Computed values

[harmonic transition-state theory on r2SCAN+rVV10//rev-vdW-DF2] reaction Ir(Me-amd)(CO)2* → Ir(Me-amd)(CO)* + CO* on Ir(111), Me-amd: N,N'-dimethylacetamidinate (remark: the same calculation in rev-vdW-DF2 missed its lab check on barriers): log10(k1/s⁻¹), forward step, T = 200 °C = 10.0, log10(k1/s⁻¹), forward step, T = 300 °C = 9.9, log10(k1/s⁻¹), forward step, T = 400 °C = 9.8, 300 °C reverse rate constant per site at unit coverages, log10(k/s⁻¹) = 7.5, log10 of the reactive sticking probability at 300 °C = 0.0
[one-shot HSE06 on r2SCAN+rVV10 orbitals and geometries] substrate-free Hf0.5Zr0.5O2 film 6 cation layers thick, cut parallel to the (-111) plane of the monoclinic P21/c crystal, Hf and Zr in alternate planes, bare, doped with 2 Gd for Hf and 1 O vacancy per 44 Å² cell, dopants in the outermost cation layer (remark: not checked against measurements; the k-mesh can miss a band edge; 4f levels left out): ionization potential (IP) at the face nearest the dopants = 6.42 eV, ionisation energy of the far face = 7.59 eV, electron affinity χ on the dopant side = 1.46 eV, electron affinity of the far surface = 2.63 eV, computed VBM–CBM gap (counting any surface states) = 4.95 eV
[RPBE on rescaled r2SCAN geometries] TiSi (Pnma), F trapped at a vacancy of Si (remark: not checked against measurements): base-10 logarithm of the number of vacancies per host atom needed to bind half of the fluorine atoms at 100 °C = -45.8, base-10 logarithm of the number of vacancies per host atom needed to bind half of the fluorine atoms at 400 °C = -25.7, base-10 logarithm of the number of vacancies per host atom needed to bind half of the fluorine atoms at 800 °C = -16.4
[DFT-HSE06] Mg-Nb co-doped wurtzite GaN with 4.17% Mg and 2.08% Nb on the cation sites, stress-free, Ga45Mg2NbN48 SQS supercell, one configuration (remark: the same calculation in r2SCAN+rVV10 missed its lab check): ε∞,⊥ = 5.14, ion-clamped dielectric constant parallel to c = 5.30
[r2SCAN on r2SCAN+rVV10 geometries] 2H-MoSe2 (P63/mmc) with Nb on 2% of the Mo sites (3.2×10²⁰ cm⁻³), bulk layered crystal, periodic array of neutral dopants, at the undoped r2SCAN+rVV10 lattice, no spin-orbit coupling (remark: the same calculation in HSE06 missed its lab check): optical m* for p-type carriers = 0.988 m_e, unscreened Drude plasma energy = 0.671 eV
[CCSD(T)//ωB97X-D3(BJ)] gas-phase dissociative electron attachment e⁻ + Ga(iPr) → Ga⁻ + iPr (remark: not checked against measurements; an atom's spin-orbit lowering may be too small): thermochemical reaction threshold ΔE(0 K) = 2.02 eV
[r2SCAN+SOC + Boltzmann transport with a constant mean free path] BaPdAs2 (Cmcm), r2SCAN structure, axes c < a < b (remark: the same calculation in r2SCAN missed its lab check; may not be converged; so anisotropic that a polycrystal's value can lie far from the mean): initial slope dρ_H/dB of the ordinary Hall resistivity for B ∥ a at 295 K (negative if electron-like) = -8.03 ×10⁻¹⁰ m³/C, normal Hall coefficient at 295 K (low field along b, negative for n-type conduction) = 2.76 ×10⁻¹⁰ m³/C, ordinary Hall coefficient R0 in the low-field limit (T = 295 K, H ∥ c, negative for electrons) = 15.3 ×10⁻¹⁰ m³/C, direction-averaged initial slope dρ_H/dB of the ordinary Hall resistivity at 295 K (negative if electron-like) = 3.34 ×10⁻¹⁰ m³/C
[HSE06 on r2SCAN geometries] amorphous In-Ga-O with In:Ga = 3:1, In atom (bonded to 6 O at 2.06 to 2.34 Å), pristine, quenched model 4 (remark: such values missed their lab check, which had only other elements; a learned potential made the glass): ¹¹⁵In NMR quadrupolar coupling parameter C_Q = -145 MHz
[PBEsol on rescaled r2SCAN geometries] Cu-Al compound CuAl2 (I4/mcm), freestanding 1.84 nm (110) film, atomic layers: 17, termination: Al on both faces, as-cut spacing to next Al layer: 1.35 Å, adsorbate: ordered F on top face, coverage: 4.9 atoms/nm², temperature: 300 K, transport direction: [001] (remark: not checked against measurements): G_ball/W (ΔEF = -0.2 eV) = 16.0 G₀/nm, G_ball/W (ΔEF = -0.1 eV) = 15.7 G₀/nm, G_ball/W (ΔEF = +0.1 eV) = 16.1 G₀/nm, G_ball/W (ΔEF = +0.2 eV) = 15.5 G₀/nm
[r2SCAN+rVV10] hydrogenated amorphous silicon nitride (SiN:H) with 20% H (modelled as Si44N62H26), reaction Si-H + HF → Si-F + H2 of one molecule with one Si-H bond, at one 1.48 Å bond picked for a low transition state, with the attacked Si bonded to H at 1.48, N at 1.69, N at 1.72 and N at 1.78 Å, and the leaving H to 1 Si, at the transition state (remark: the glass is a bond-switching model; other bonds change too): imaginary frequency (rest of the glass fixed) = 403 cm^-1, distance of the departing hydrogen atom from the attacked silicon atom = 1.66 Å, Si–F distance (attacked atom to the molecule's F) = 2.47 Å, F(molecule)–H(transferred) distance = 1.26 Å, separation between the leaving and transferred hydrogen atoms = 0.93 Å
[r2SCAN+rVV10 on rescaled PBEsol geometries] Mo (Im-3m), silver as a solute on the (110) face, unreconstructed vicinal (5 4 -1) surface, steps along [1-11], terrace width 11.5 Å, one Ag atom per 8.1 Å of step length (remark: not checked against measurements): step-edge binding energy Eb (most favourable terrace site to most favourable step site, positive for attraction to the step) = 0.44 eV, change in step energy per unit length on moving Ag from the terrace to the step = -53 meV/Å, log₁₀(θ_step/θ_terrace) for the most favorable step and terrace sites in the dilute Boltzmann limit at 25 °C = 7.4, log₁₀(θ_step/θ_terrace) for the most favorable step and terrace sites in the dilute Boltzmann limit at 200 °C = 4.6, log₁₀(θ_step/θ_terrace) for the most favorable step and terrace sites in the dilute Boltzmann limit at 400 °C = 3.3
[r2SCAN on r2SCAN+rVV10 geometries] vacuum-separated Hf0.5Zr0.5O2 (001) slab containing 7 cation planes and constructed from the non-centrosymmetric orthorhombic structure (space group Pca2_1), bulk Ps along c, interleaved Hf and Zr atomic layers, nothing adsorbed, faces named from the direction of Ps as cut (remark: not checked against measurements; the film left that phase as it relaxed, and what it became depends on the search): slab energy in excess of the bulk crystal divided by the total area of both surfaces = 1.639 J m⁻², relative energy with the bulk monoclinic (P21/c) phase set to zero = 441.8 meV per cation, vacuum level difference between the polar faces (positive minus negative) = 0.09 eV
[rev-vdW-DF2] clean Co(0001), ordered monolayer of the amine C6H7N (R-NH2 → RNH2*, R = phenyl), 3.81 molecules per square nanometre, with 2 in the computational cell (remark: this kind of calculation missed its lab check; such changes were mostly too negative): work function change upon coating = -2.09 eV
[ωB97M-V//ωB97X-D3(BJ)] the gas-phase dissociation Hf(GeH3)Cl3⁺ → Hf(GeH3)Cl2⁺ + Cl (remark: not checked against measurements): dissociation energy (T = 0 K) = 3.81 eV
[B2GP-PLYP-D3(BJ)//ωB97X-D3(BJ)] gaseous IrMe, name: methyliridium (remark: not checked against measurements; spin-contaminated): vertical first electron affinity = 0.98 eV, AEA = 1.03 eV, vertical electron detachment energy of the anion = 1.03 eV
[CCSD(T)//PBE0-D3(BJ)] gas-phase reaction Ta(OEt)5 + H2 → TaH(OEt)4 + EtOH (remark: not checked against measurements): ΔH_rxn at 298 K = 132.4 kJ/mol
[r2SCAN ΔSCF on r2SCAN+rVV10 geometries] Ru(0001) with a quarter monolayer of atomic oxygen adsorbed at hcp hollows in a (2×2) arrangement, surface Ru atom (bonded to H and 9 Ru; 1.2 Å below the adsorbate-free surface's top heavy atom) beside intact adsorbed C2H6, adsorbed at an areal density of 0.99/nm²: Ru 3d5/2 binding energy (referenced to the Fermi level, calibrated to one measured line) = 279.56 eV, Ru 3d5/2 chemical shift referenced to the substrate's own Ru 3d5/2 line = -0.43 eV, initial-state contribution to the Ru 3d5/2 core-level shift relative to the substrate peak = -0.40 eV, Ru 3d5/2 XPS shift due to final-state effects, measured from the substrate's own peak = -0.03 eV
[DFT-r2SCAN] polar Pca2₁ phase of ZrO2 with 9.38 cat.% Ba and compensating vacancies on 4.69% of O sites, no applied stress, random alloy modelled by one Zr29Ba3O61 SQS, single-domain, axis convention: 1 the longest axis, 3 parallel to P on the fluorite-referenced branch (remark: not checked against measurements; the polar phase is strongly distorted): elastic constant C11 = 261 GPa, elastic constant C22 = 303 GPa, elastic constant C33 = 321 GPa, elastic constant C23 = 109 GPa, elastic constant C13 = 92 GPa, elastic constant C12 = 104 GPa
[ωB97M-V/SMD//B3LYP-D4] first transition state in the aqueous cleavage of the B-O bond of B(OH)F-OSi(OH)3 (a cluster model of borosilicate glass) by water (helped by H3PO4), 3 further explicit waters, etchant at 1 mol/L, associative path; at this point: B-O forms: B-O WBO (bond to leaving group) = 0.92, q_IAO(central B) = 0.99 e, IAO charge on the leaving O = -0.88 e, Wiberg index of the developing B···O bond = 0.28
[ωB97M-V//ωB97X-D3(BJ)] dissociation of CF2I2⁻ into CF2I⁻ and I in the gas phase (remark: not checked against measurements): dissociation energy (T = 0 K) = 1.09 eV
[HSE06 on r2SCAN geometries] InGaZnO4 in a low-density amorphous state at 5.53 g/cm³, O atom (bonded to 1 In, 1 Ga and 1 Zn; 2.28 Å from the defect) at interstitial H (charge -1; as a hydroxyl; nearest metals Zn at 2.4 Å, Zn at 2.4 Å, Ga at 2.5 Å, In at 2.9 Å and Ga at 2.9 Å) (remark: such values missed their lab check; a learned potential made the glass; metals trap two of the electrons, and in HSE06 such forms are almost never as stable as charge +1; includes a lasting rearrangement of the glass): ¹⁷O quadrupole coupling constant (C_Q) = 4.94 MHz
[LC-ωPBE-D3(BJ)/SMD//B3LYP-D4] the aqueous cleavage of the Si-N bond of Si(NH2)2(OH)-N(SiH3)2 (a cluster model of silicon nitride) by HF2⁻, 3 further explicit waters, etchant at 1 mol/L, associative path (remark: this method missed its lab check; probably overstates the barrier, as another protonated group would leave first; ωB97M-V's Si-N barriers are far below those from measured etch rates): maximum Gibbs energy rise from the reactants or any minimum to a later transition state at 25 °C = 59.9 kJ/mol, log10 of the per-bond transition state theory rate in s⁻¹ at 25 °C in 1 M etchant = 2.3
[ωB97M-V/SMD//B3LYP-D4 with no outer waters] aqueous conversion of [In(C3H5O3)(H2O)4]²⁺ (octahedral, singlet, ligand bound by 1 alcohol OH and 1 carboxyl O, protonated at coordinated alcohol O) to [In(C3H5O3)(H2O)6]²⁺ (capped trigonal prismatic, singlet, ligand bound by 1 carboxyl O, protonated at alcohol O), balanced by liquid water; ligand, in any protonation state: L-lactate (remark: not checked against measurements): standard-state Gibbs free energy change (25 °C) = 30.4 kJ/mol
[HISS] a-In-Ga-Zn-O (In:Ga:Zn = 5:1:6) containing an O_i defect, peroxide-type site, coordination in charge state 0: O_a (Ga 1.88 Å, Zn 1.98 Å), O_b (Zn 1.98 Å, Zn 2.01 Å) (remark: a learned potential made the glass; not checked against measurements, and a related check on crystals missed; a single hole may be bound too weakly; one site in one model; includes a lasting rearrangement of the glass): effective two-electron correlation energy (U_eff) = -1.20 eV
[detailed balance with unit sticking on r2SCAN+rVV10//rev-vdW-DF2] SiH3CH3 adsorbed on the Si-terminated NiSi2(111) surface (remark: the same calculation in rev-vdW-DF2 missed its lab check on binding energies): log10(kd/s⁻¹) for desorption at 200 °C = 12.3, log10(kd/s⁻¹) for desorption at 300 °C = 12.6, log10(kd/s⁻¹) for desorption at 400 °C = 12.8
[scalar-relativistic CCSD(T)] two-atom system of uncharged H and Ag in free space, lowest-energy electronic solution found, head-on encounter, energy as ECM (remark: not checked against measurements): minimum approach distance at an energy of 1 eV = 1.113 Å, minimum approach distance at an energy of 3 eV = 1.035 Å, minimum approach distance at an energy of 10 eV = 0.883 Å, minimum approach distance at an energy of 30 eV = 0.704 Å, minimum approach distance at an energy of 100 eV = 0.508 Å, minimum approach distance at an energy of 300 eV = 0.3464 Å
[dielectric-dependent r2SCAN hybrid on r2SCAN geometries] Si (Fd-3m), Bi_Si at a Lomer edge dislocation, Burgers vector 1/2⟨110⟩, line along ⟨110⟩, glide plane (001), core structure: 5/7 ring, one defect per 15.4 Å of line (remark: the same calculation in r2SCAN missed its lab check; the crystal between the cell's cores is strongly sheared): binding energy to the dislocation in charge state +1 (positive = attractive) = 0.96 eV
[DD-PBE0] H interstitial in amorphous In-Ga-O (In:Ga = 2:1), 180-atom cell, configuration 7 (remark: a learned potential made the glass; not checked against measurements): position of the (+1/-1) defect level below the bottom of the conduction band (energetically most favourable site for each charge, hydride centres only at -1) = -0.81 eV, EC − ε(+1/-1) with each charge state at its lowest-energy site = -0.72 eV
[scalar-relativistic MP2] two-atom system of uncharged Sn and Sb in free space, lowest-energy electronic solution found, head-on encounter, energy as ECM (remark: not checked against measurements): minimum approach distance at an energy of 1 eV = 2.029 Å, minimum approach distance at an energy of 3 eV = 1.935 Å, minimum approach distance at an energy of 10 eV = 1.752 Å, minimum approach distance at an energy of 30 eV = 1.520 Å, minimum approach distance at an energy of 100 eV = 1.241 Å, minimum approach distance at an energy of 300 eV = 0.997 Å
[PBEsol ΔSCF on r2SCAN+rVV10 geometries] amorphous Al2O3 with 7.2 OH per nm², surface Al atom (bonded to 5 O, and to F of the adsorbate; 1.9 Å below the adsorbate-free surface's top heavy atom) beside intact adsorbed TiF4, coverage 0.90 per nm² (remark: its lab check passed, but had no case like this; one small patch, and a learned potential made the glass; the surface is metastable, as it has a lower form; partly dissociated, with a bond stretched by over 18%; a bond of the surface opens): Al 2p3/2 chemical shift referenced to the substrate's own Al 2p3/2 line = 0.49 eV
[HSE06 on r2SCAN geometries] amorphous In-Ga-Zn oxide (In:Ga:Zn = 4:2:3), O atom (bonded to 1 In, 1 Ga and 2 Zn; 3.08 Å from the defect) at interstitial H (charge -1; as a hydroxyl; nearest metals Ga at 2.4 Å, Zn at 2.6 Å, Zn at 2.8 Å, In at 2.9 Å and Ga at 3.0 Å) (remark: such values missed their lab check; a learned potential made the glass; metals trap two of the electrons, and in HSE06 such forms are almost never as stable as charge +1; the sign means little, as η is near 1): ¹⁷O quadrupole coupling constant (C_Q) = -2.16 MHz
[transition-state theory on r2SCAN+rVV10] a-SiO2 surface at a coverage of 4.1 Si-CH3 nm⁻², etch step (*O)3Si(CH3) + HF(g) → (*O)2SiF(CH3) + *OH (HF breaking the Si-O back bond), surface Si with pre-reaction bonds to O of 1.61, 1.64 and 1.66 Å and to C of 1.84 Å, of which the 1.66 Å one breaks, lateral cell area 1.45 nm² (remark: this method missed its lab check on barriers; may include the release of crowding strain; one patch of a glass that a learned potential made; one site of one small amorphous model): log₁₀[r(1 Torr, 25 °C)/s⁻¹] for reaction from the gas phase (r per free site) = -10.2, log₁₀[r(1 Torr, 250 °C)/s⁻¹] for reaction from the gas phase (r per free site) = -4.7, log₁₀[r(1 Torr, 600 °C)/s⁻¹] for reaction from the gas phase (r per free site) = -1.7, log10 of the forward rate constant (s⁻¹) at 25 °C, starting from the adsorbed reactant = -7.5, log10 of the forward rate constant (s⁻¹) at 250 °C, starting from the adsorbed reactant = 0.8, log10 of the forward rate constant (s⁻¹) at 600 °C, starting from the adsorbed reactant = 5.2